Relaxed structures from a DFT study of the gas-phase ligand exchange SnH3Cl + BH3 → SnH4 + BH2Cl

They can include metastable forms and fragments. Learned potentials proposed many of the starting structures.

The reactants' complex (1 B, 1 Cl, 6 H and 1 Sn atoms, singlet), relaxed in ωB97X-D3(BJ):
9
pbc="F F F"
Sn 0.174 -0.323 -1.031
Cl 0.609 1.445 -2.49
H -0.266 -1.004 0.933
H -1.283 -0.982 -1.569
H 1.594 -1.233 -1.016
B -0.233 0.191 1.277
H 0.707 0.36 2.003
H 0.037 1.009 0.304
H -1.339 0.537 1.588
